Simulation summary

* InGaZnO4, oxygen recoil atom, layered, Ga/Zn-ordered structure, axes b < a < c, bonded to 3 In and 1 Zn, 182-atom cell at 0 K, kicked along [0.04 1 0.49], 31° from pointing at a bonded neighbour, on a line that passes 1.1 Å from the O atom 2.6 Å ahead, one trajectory after a recoil of 20.6 eV: r2SCAN molecular dynamics (remark: may be off, as a trajectory didn't conserve energy well) d_min(In–In) reached in the cell 2.78 Å, d_min(In–O) reached in the cell 1.48 Å, d_min(In–Zn) reached in the cell 3.21 Å, d_min(O–O) reached in the cell 1.66 Å, d_min(O–Zn) reached in the cell 1.69 Å, d_min(Zn–Zn) reached in the cell 2.79 Å